DFT results

Crystal, Symmetry, System, Theory, Remark, Result
cubic ZnBe3Se4, P-43m, self-trapped electron, r²SCAN, no self-trapped carrier was found, E_trap 0.00 eV
BiSb7Te12, C2/m, self-trapped hole, r2SCAN+rVV10, no self-trapped carrier was found, E_trap 0.00 eV
Ba2CaWO6, I4/m, self-trapped hole, r²SCAN, -, E_trap 0.68 eV; level position above the VBM 2.15 eV; structural distortion energy ΔE_dist 1.47 eV
monoclinic AgZnInSe3, Cm, self-trapped electron, r2SCAN+rVV10, no self-trapped carrier was found, E_trap 0.00 eV
stannite Cu2ZnSiS4, I-42m, self-trapped hole, r²SCAN, no self-trapped carrier was found, E_trap 0.00 eV
AgC3N2H6S, P-1, self-trapped hole, r2SCAN+rVV10, -, E_trap 0.28 eV; level position above the VBM 0.61 eV; structural distortion energy ΔE_dist 0.33 eV
orthorhombic Ga2Al2As2O9, Pbam, self-trapped electron, r²SCAN, -, E_trap 0.58 eV; level depth from the CBM (E_CBM − E) 2.52 eV; structural distortion energy ΔE_dist 1.94 eV
tetragonal Mg2HgCdS4, I-42m, self-trapped electron, r²SCAN, no self-trapped carrier was found, E_trap 0.00 eV
orthorhombic Ga4SnO7, Pmn21, self-trapped electron, r²SCAN, no self-trapped carrier was found, E_trap 0.00 eV
monoclinic PdP2, C2/c, self-trapped hole, r²SCAN, no self-trapped carrier was found, E_trap 0.00 eV
monoclinic RbC4N5, P21/c, self-trapped electron, r²SCAN, the carrier may be free, E_trap 0.40 eV; level depth from the CBM (E_CBM − E) 0.99 eV; structural distortion energy ΔE_dist 0.59 eV; hopping activation energy Ea 0.10 eV
LiVO2(TeO3), P212121, self-trapped hole, r²SCAN, -, E_trap 0.71 eV; level position above the VBM 1.73 eV; structural distortion energy ΔE_dist 1.02 eV; hopping activation energy Ea 0.25 eV
rhombohedral Sr6CaHf(BO3)6, R-3, self-trapped hole, r²SCAN, -, E_trap 1.06 eV; level position above the VBM 2.54 eV; structural distortion energy ΔE_dist 1.48 eV
orthorhombic KAuSe, Cmcm, self-trapped electron, r2SCAN+rVV10, -, E_trap 0.01 eV; level depth from the CBM (E_CBM − E) 1.05 eV; structural distortion energy ΔE_dist 1.04 eV
CoAsS, Pmn21, self-trapped hole, r²SCAN, no self-trapped carrier was found, E_trap 0.00 eV
monoclinic LiC2O2, C2/m, self-trapped hole, r²SCAN, -, E_trap 0.39 eV
monoclinic YScO2(O2), Cm, self-trapped hole, r²SCAN, -, E_trap 0.68 eV; level position above the VBM 1.84 eV; structural distortion energy ΔE_dist 1.16 eV
orthorhombic SrAu2SnSe4, I222, self-trapped hole, r2SCAN+rVV10, no self-trapped carrier was found, E_trap 0.00 eV
tetragonal CaZrV2O8, I-4m2, self-trapped electron, r²SCAN, -, E_trap 0.11 eV; level depth from the CBM (E_CBM − E) 0.95 eV; structural distortion energy ΔE_dist 0.84 eV
tetragonal Mg2NF, I41/amd, self-trapped electron, r²SCAN, no self-trapped carrier was found, E_trap 0.00 eV
bodieite (Bi2(SO4)(TeO3)2), -, self-trapped electron, r²SCAN, -, E_trap 1.02 eV; level depth from the CBM (E_CBM − E) 2.77 eV; structural distortion energy ΔE_dist 1.75 eV; hopping activation energy Ea 0.46 eV
orthorhombic SrCa3Ge2, Pmc21, self-trapped hole, r²SCAN, no self-trapped carrier was found, E_trap 0.00 eV
monoclinic Ba2Sc2(B2O5)(BO3)2, C2/c, self-trapped electron, r²SCAN, -, E_trap 0.63 eV; level depth from the CBM (E_CBM − E) 1.62 eV; structural distortion energy ΔE_dist 0.99 eV; hopping activation energy Ea 0.04 eV
monoclinic C12H18Al2Cl6S2, C2/c, self-trapped electron, r2SCAN+rVV10, -, E_trap 1.07 eV; level depth from the CBM (E_CBM − E) 2.65 eV; structural distortion energy ΔE_dist 1.58 eV